Crystal & Space group & Method & Result \\
\hline
CuBe2GaTe4 & No. 121 & r²SCAN+rVV10 & root-mean-square displacement of copper along the c axis at 298 K 0.109 Å; u_rms of Cu perpendicular to c at 298 K 0.112 Å; root-mean-square displacement of beryllium along the c axis at 298 K 0.108 Å; u_rms of Be perpendicular to c at 298 K 0.108 Å; root-mean-square displacement of gallium along the c axis at 298 K 0.095 Å; u_rms of Ga perpendicular to c at 298 K 0.098 Å \\
scheelite-type rubidium periodate & - & r²SCAN & root-mean-square displacement of rubidium along the c axis at 298 K 0.144 Å; u_rms of Rb perpendicular to c at 298 K 0.151 Å; root-mean-square displacement of iodine along the c axis at 298 K 0.136 Å; u_rms of I perpendicular to c at 298 K 0.128 Å; root-mean-square displacement of oxygen along the c axis at 298 K 0.167 Å; u_rms of O perpendicular to c at 298 K 0.166 Å \\
double perovskite Ca2MgTeO6 & - & r²SCAN & RMS atomic displacement (Ca, a axis, 298 K) 0.079 Å; rms displacement of Ca along the b axis at 298 K 0.079 Å; root-mean-square displacement of calcium along the c axis at 298 K 0.081 Å; RMS atomic displacement (Mg, a axis, 298 K) 0.071 Å; rms displacement of Mg along the b axis at 298 K 0.070 Å; root-mean-square displacement of magnesium along the c axis at 298 K 0.069 Å \\
BaCdS2 & Pnma & r²SCAN+rVV10 & RMS atomic displacement (Ba, a axis, 298 K) 0.110 Å; rms displacement of Ba along the b axis at 298 K 0.093 Å; root-mean-square displacement of barium along the c axis at 298 K 0.109 Å; RMS atomic displacement (Cd, a axis, 298 K) 0.192 Å; rms displacement of Cd along the b axis at 298 K 0.113 Å; root-mean-square displacement of cadmium along the c axis at 298 K 0.167 Å \\
Gd4Hf3O12 & No. 2 & r²SCAN & RMS atomic displacement (O, a axis, 298 K) 0.074 Å; rms displacement of O along the b axis at 298 K 0.075 Å; root-mean-square displacement of oxygen along the c axis at 298 K 0.080 Å \\
ScGaO3 & C2/c & r²SCAN & RMS atomic displacement (O, a axis, 298 K) 0.079 Å; rms displacement of O along the b axis at 298 K 0.077 Å; root-mean-square displacement of oxygen along the c axis at 298 K 0.072 Å \\
CaLaAsTe & No. 160 & r²SCAN+rVV10 & root-mean-square displacement of tellurium along the c axis at 298 K 0.091 Å; u_rms of Te perpendicular to c at 298 K 0.095 Å \\
SbO2F & C2/c & r²SCAN & RMS atomic displacement (F, a axis, 298 K) 0.086 Å; rms displacement of F along the b axis at 298 K 0.092 Å; root-mean-square displacement of fluorine along the c axis at 298 K 0.106 Å \\
MgGaAlTe4 & I-4 & r²SCAN+rVV10 & root-mean-square displacement of magnesium along the c axis at 298 K 0.140 Å; u_rms of Mg perpendicular to c at 298 K 0.128 Å; root-mean-square displacement of gallium along the c axis at 298 K 0.112 Å; u_rms of Ga perpendicular to c at 298 K 0.128 Å; root-mean-square displacement of aluminum along the c axis at 298 K 0.114 Å; u_rms of Al perpendicular to c at 298 K 0.115 Å \\
BaFeN2 & No. 64 & r²SCAN & RMS atomic displacement (N, a axis, 298 K) 0.103 Å; rms displacement of N along the b axis at 298 K 0.119 Å; root-mean-square displacement of nitrogen along the c axis at 298 K 0.098 Å \\
Ba4Ru3O10 & Cmce & r²SCAN & RMS atomic displacement (Ba, a axis, 298 K) 0.085 Å; rms displacement of Ba along the b axis at 298 K 0.079 Å; root-mean-square displacement of barium along the c axis at 298 K 0.104 Å; RMS atomic displacement (Ru, a axis, 298 K) 0.062 Å; rms displacement of Ru along the b axis at 298 K 0.065 Å; root-mean-square displacement of ruthenium along the c axis at 298 K 0.063 Å \\
Fe3Co3Si2 & No. 160 & r²SCAN & root-mean-square displacement of iron along the c axis at 298 K 0.056 Å; u_rms of Fe perpendicular to c at 298 K 0.056 Å; root-mean-square displacement of cobalt along the c axis at 298 K 0.058 Å; u_rms of Co perpendicular to c at 298 K 0.057 Å; root-mean-square displacement of silicon along the c axis at 298 K 0.063 Å; u_rms of Si perpendicular to c at 298 K 0.062 Å \\
Cu2SiTe2Se & No. 36 & r²SCAN & RMS atomic displacement (Te, a axis, 298 K) 0.095 Å; rms displacement of Te along the b axis at 298 K 0.103 Å; root-mean-square displacement of tellurium along the c axis at 298 K 0.102 Å; RMS atomic displacement (Se, a axis, 298 K) 0.102 Å; rms displacement of Se along the b axis at 298 K 0.093 Å; root-mean-square displacement of selenium along the c axis at 298 K 0.095 Å \\
brushite CaHPO4·2H2O & - & r²SCAN+rVV10 & RMS atomic displacement (Ca, a axis, 298 K) 0.089 Å; rms displacement of Ca along the b axis at 298 K 0.096 Å; root-mean-square displacement of calcium along the c axis at 298 K 0.091 Å; RMS atomic displacement (H, a axis, 298 K) 0.187 Å; rms displacement of H along the b axis at 298 K 0.156 Å; root-mean-square displacement of hydrogen along the c axis at 298 K 0.181 Å \\
Na2Er2B2TeO10 & No. 14 & r²SCAN & RMS atomic displacement (O, a axis, 298 K) 0.085 Å; rms displacement of O along the b axis at 298 K 0.090 Å; root-mean-square displacement of oxygen along the c axis at 298 K 0.083 Å \\
Cu2NiSnO4 & No. 10 & r²SCAN+U & RMS atomic displacement (Sn, a axis, 298 K) 0.062 Å; rms displacement of Sn along the b axis at 298 K 0.058 Å; root-mean-square displacement of tin along the c axis at 298 K 0.071 Å; RMS atomic displacement (O, a axis, 298 K) 0.078 Å; rms displacement of O along the b axis at 298 K 0.079 Å; root-mean-square displacement of oxygen along the c axis at 298 K 0.070 Å \\
CuNi9O10 & No. 2 & r²SCAN+U & RMS atomic displacement (O, a axis, 298 K) 0.070 Å; rms displacement of O along the b axis at 298 K 0.071 Å; root-mean-square displacement of oxygen along the c axis at 298 K 0.074 Å \\
Sm2SCl4 & No. 15 & r²SCAN & RMS atomic displacement (Cl, a axis, 298 K) 0.122 Å; rms displacement of Cl along the b axis at 298 K 0.127 Å; root-mean-square displacement of chlorine along the c axis at 298 K 0.119 Å \\
scheelite-type potassium perrhenate & - & r²SCAN & root-mean-square displacement of potassium along the c axis at 298 K 0.133 Å; u_rms of K perpendicular to c at 298 K 0.143 Å; root-mean-square displacement of rhenium along the c axis at 298 K 0.124 Å; u_rms of Re perpendicular to c at 298 K 0.117 Å; root-mean-square displacement of oxygen along the c axis at 298 K 0.153 Å; u_rms of O perpendicular to c at 298 K 0.149 Å \\
wolframite-type scandium tantalate & - & r²SCAN & RMS atomic displacement (O, a axis, 298 K) 0.075 Å; rms displacement of O along the b axis at 298 K 0.076 Å; root-mean-square displacement of oxygen along the c axis at 298 K 0.074 Å \\
monoclinic Gd2MoO6 & - & r²SCAN & RMS atomic displacement (Gd, a axis, 298 K) 0.072 Å; rms displacement of Gd along the b axis at 298 K 0.071 Å; root-mean-square displacement of gadolinium along the c axis at 298 K 0.069 Å; RMS atomic displacement (Mo, a axis, 298 K) 0.067 Å; rms displacement of Mo along the b axis at 298 K 0.071 Å; root-mean-square displacement of molybdenum along the c axis at 298 K 0.067 Å \\
Ba5Sm8Mn4O21 & No. 87 & r²SCAN+U & root-mean-square displacement of barium along the c axis at 298 K 0.094 Å; u_rms of Ba perpendicular to c at 298 K 0.094 Å; root-mean-square displacement of samarium along the c axis at 298 K 0.064 Å; u_rms of Sm perpendicular to c at 298 K 0.065 Å; root-mean-square displacement of manganese along the c axis at 298 K 0.072 Å; u_rms of Mn perpendicular to c at 298 K 0.075 Å \\
mullite-type Bi2Al4O9 & - & r²SCAN & RMS atomic displacement (Bi, a axis, 298 K) 0.065 Å; rms displacement of Bi along the b axis at 298 K 0.061 Å; root-mean-square displacement of bismuth along the c axis at 298 K 0.078 Å; RMS atomic displacement (Al, a axis, 298 K) 0.064 Å; rms displacement of Al along the b axis at 298 K 0.063 Å; root-mean-square displacement of aluminum along the c axis at 298 K 0.060 Å \\
Y2PtSi3 & No. 191 & r²SCAN & root-mean-square displacement of yttrium along the c axis at 298 K 0.071 Å; u_rms of Y perpendicular to c at 298 K 0.078 Å; root-mean-square displacement of platinum along the c axis at 298 K 0.086 Å; u_rms of Pt perpendicular to c at 298 K 0.062 Å; root-mean-square displacement of silicon along the c axis at 298 K 0.098 Å; u_rms of Si perpendicular to c at 298 K 0.065 Å \\
LiCrMo2O8 & No. 2 & r²SCAN+U & RMS atomic displacement (Li, a axis, 298 K) 0.120 Å; rms displacement of Li along the b axis at 298 K 0.145 Å; root-mean-square displacement of lithium along the c axis at 298 K 0.160 Å; RMS atomic displacement (Cr, a axis, 298 K) 0.068 Å; rms displacement of Cr along the b axis at 298 K 0.069 Å; root-mean-square displacement of chromium along the c axis at 298 K 0.076 Å \\
PH4Br & P4/nmm & r²SCAN+rVV10 & root-mean-square displacement of phosphorus along the c axis at 298 K 0.142 Å; u_rms of P perpendicular to c at 298 K 0.153 Å; root-mean-square displacement of hydrogen along the c axis at 298 K 0.210 Å; u_rms of H perpendicular to c at 298 K 0.210 Å; root-mean-square displacement of bromine along the c axis at 298 K 0.140 Å; u_rms of Br perpendicular to c at 298 K 0.150 Å \\
alpha-indium iodate & - & r²SCAN & root-mean-square displacement of indium along the c axis at 298 K 0.113 Å; u_rms of In perpendicular to c at 298 K 0.099 Å; root-mean-square displacement of iodine along the c axis at 298 K 0.117 Å; u_rms of I perpendicular to c at 298 K 0.113 Å; root-mean-square displacement of oxygen along the c axis at 298 K 0.150 Å; u_rms of O perpendicular to c at 298 K 0.135 Å \\
Ca2NI & No. 194 & r²SCAN & root-mean-square displacement of calcium along the c axis at 298 K 0.088 Å; u_rms of Ca perpendicular to c at 298 K 0.092 Å; root-mean-square displacement of nitrogen along the c axis at 298 K 0.097 Å; u_rms of N perpendicular to c at 298 K 0.091 Å; root-mean-square displacement of iodine along the c axis at 298 K 0.107 Å; u_rms of I perpendicular to c at 298 K 0.091 Å \\
SrMgZnF6 & No. 163 & r²SCAN & root-mean-square displacement of fluorine along the c axis at 298 K 0.130 Å; u_rms of F perpendicular to c at 298 K 0.120 Å \\
SrNi2O4 & No. 11 & r²SCAN+U & RMS atomic displacement (Sr, a axis, 298 K) 0.090 Å; rms displacement of Sr along the b axis at 298 K 0.069 Å; root-mean-square displacement of strontium along the c axis at 298 K 0.098 Å; RMS atomic displacement (Ni, a axis, 298 K) 0.056 Å; rms displacement of Ni along the b axis at 298 K 0.068 Å; root-mean-square displacement of nickel along the c axis at 298 K 0.062 Å \\
K2Cd2O3 & No. 14 & r²SCAN & RMS atomic displacement (O, a axis, 298 K) 0.142 Å; rms displacement of O along the b axis at 298 K 0.135 Å; root-mean-square displacement of oxygen along the c axis at 298 K 0.128 Å \\
BaBr2·2H2O & No. 15 & r²SCAN & RMS atomic displacement (Ba, a axis, 298 K) 0.140 Å; rms displacement of Ba along the b axis at 298 K 0.126 Å; root-mean-square displacement of barium along the c axis at 298 K 0.116 Å; RMS atomic displacement (O, a axis, 298 K) 0.143 Å; rms displacement of O along the b axis at 298 K 0.145 Å; root-mean-square displacement of oxygen along the c axis at 298 K 0.143 Å \\